Simulation summary

scalar-relativistic Hartree-Fock predicts that an isolated pair of neutral He and Re atoms (lowest electronic state found, relative to the separate atoms) (remark: not checked against measurements; lacks spin-orbit coupling, which matters here) has an interaction energy at a separation of 0.6 Å of 145.9 eV, an interaction energy at a separation of 0.7 Å of 87.43 eV, an interaction energy at a separation of 0.8 Å of 54.59 eV, an interaction energy at a separation of 0.9 Å of 34.96 eV, an interaction energy at a separation of 1 Å of 22.78 eV and an interaction energy at a separation of 1.1 Å of 15.15 eV.
scalar-relativistic r²SCAN gives an isolated neutral Ga–Re atom pair (zero of energy at infinitely separated atoms, lowest electronic state obtained) (remark: not checked against measurements; lacks spin-orbit coupling, which matters here) an interaction energy at a separation of 1 Å of 171.2 eV, an interaction energy at a separation of 1.1 Å of 107.9 eV, an interaction energy at a separation of 1.2 Å of 68.77 eV, an interaction energy at a separation of 1.3 Å of 44.04 eV, an interaction energy at a separation of 1.4 Å of 28.24 eV and an interaction energy at a separation of 1.5 Å of 17.36 eV.
scalar-relativistic PBE0 gives an isolated pair of neutral Ar and I atoms (lowest electronic state found, relative to the separate atoms) (remark: not checked against measurements) an interaction energy at a separation of 2 Å of 5.468 eV, an interaction energy at a separation of 2.2 Å of 2.762 eV, an interaction energy at a separation of 2.4 Å of 1.361 eV, an interaction energy at a separation of 2.6 Å of 0.651 eV, an interaction energy at a separation of 2.8 Å of 0.300 eV and an interaction energy at a separation of 3 Å of 0.130 eV.
scalar-relativistic CCSD(T) predicts that an isolated neutral Ne–Ru atom pair (zero of energy at infinitely separated atoms, lowest electronic state obtained) (remark: not checked against measurements) has an interaction energy at a separation of 2 Å of 1.254 eV, an interaction energy at a separation of 2.2 Å of 0.633 eV, an interaction energy at a separation of 2.4 Å of 0.338 eV, an interaction energy at a separation of 2.6 Å of 0.186 eV, an interaction energy at a separation of 2.8 Å of 0.103 eV and an interaction energy at a separation of 3 Å of 0.056 eV.
scalar-relativistic r²SCAN predicts that an isolated neutral Ti–Ga atom pair (zero of energy at infinitely separated atoms, lowest electronic state obtained) (remark: not checked against measurements; r2SCAN's free Ti atom has a configuration that isn't the lowest in CCSD(T)) has an interaction energy at a separation of 0.9 Å of 147.4 eV, an interaction energy at a separation of 1 Å of 94.90 eV, an interaction energy at a separation of 1.1 Å of 61.21 eV, an interaction energy at a separation of 1.2 Å of 39.31 eV, an interaction energy at a separation of 1.3 Å of 25.47 eV and an interaction energy at a separation of 1.4 Å of 16.65 eV.
scalar-relativistic ωB97M-V gives an isolated pair of neutral Mo and Xe atoms (lowest electronic state found, relative to the separate atoms) (remark: not checked against measurements) an interaction energy at a separation of 0.8 Å of 651.2 eV, an interaction energy at a separation of 0.9 Å of 418.5 eV, an interaction energy at a separation of 1 Å of 277.7 eV, an interaction energy at a separation of 1.1 Å of 187.2 eV, an interaction energy at a separation of 1.2 Å of 127.1 eV and an interaction energy at a separation of 1.3 Å of 87.97 eV.
scalar-relativistic ωB97M-V predicts that an isolated neutral Ar–Lu atom pair (zero of energy at infinitely separated atoms, lowest electronic state obtained) (remark: not checked against measurements) has an interaction energy at a separation of 3.5 Å of 0.038 eV.
scalar-relativistic PBE0 predicts that an isolated pair of neutral Se and Cs atoms (lowest electronic state found, relative to the separate atoms) (remark: not checked against measurements) has an interaction energy at a separation of 2.2 Å of 0.388 eV, an interaction energy at a separation of 2.4 Å of -1.295 eV and an interaction energy at a separation of 2.6 Å of -2.106 eV.
scalar-relativistic PBE0 gives an isolated neutral Br–Hf atom pair (zero of energy at infinitely separated atoms, lowest electronic state obtained) (remark: not checked against measurements) an interaction energy at a separation of 0.8 Å of 513.4 eV, an interaction energy at a separation of 0.9 Å of 318.1 eV and an interaction energy at a separation of 1 Å of 201.9 eV.
scalar-relativistic r²SCAN gives an isolated neutral Ir–Pb atom pair (zero of energy at infinitely separated atoms, lowest electronic state obtained) (remark: not checked against measurements; lacks spin-orbit coupling, which matters here) an interaction energy at a separation of 1.2 Å of 154.9 eV, an interaction energy at a separation of 1.3 Å of 100.3 eV, an interaction energy at a separation of 1.4 Å of 64.71 eV, an interaction energy at a separation of 1.5 Å of 40.70 eV, an interaction energy at a separation of 1.6 Å of 24.98 eV and an interaction energy at a separation of 1.8 Å of 8.060 eV.
scalar-relativistic ωB97M-V predicts that an isolated neutral N–Ar atom pair (zero of energy at infinitely separated atoms, lowest electronic state obtained) (remark: not checked against measurements) has an interaction energy at a separation of 0.35 Å of 861.0 eV, an interaction energy at a separation of 0.4 Å of 620.5 eV, an interaction energy at a separation of 0.45 Å of 464.0 eV, an interaction energy at a separation of 0.5 Å of 357.7 eV, an interaction energy at a separation of 0.6 Å of 220.0 eV and an interaction energy at a separation of 0.7 Å of 129.8 eV.
scalar-relativistic Hartree-Fock predicts that an isolated pair of neutral Ne and As atoms (lowest electronic state found, relative to the separate atoms) (remark: not checked against measurements) has an interaction energy at a separation of 1.6 Å of 5.804 eV, an interaction energy at a separation of 1.8 Å of 3.853 eV, an interaction energy at a separation of 2 Å of 2.215 eV, an interaction energy at a separation of 2.2 Å of 1.251 eV, an interaction energy at a separation of 2.4 Å of 0.698 eV and an interaction energy at a separation of 2.6 Å of 0.385 eV.